Calculated properties

| Compound | Symmetry | Theory | Result |
|---|---|---|---|
| PtSn4 | P4/nbm | DFT (r2SCAN) | bulk modulus K 69 GPa |
| CuPt3Ca2Si4 | P-4m2 | DFT (r2SCAN) | N(E_F) including spin-orbit coupling 0.39 per eV per atom; cohesion energy calculated with SO coupling 5.08 eV per atom |
| Al2Cu4MnMg | I41/amd | DFT (r2SCAN) | magnetization M 0.00 μB/atom |
| Ni2IrCu | P4/mmm | DFT (r2SCAN) | largest magnetic moment from the spin density integrated over an atomic sphere 0.63 Bohr magnetons |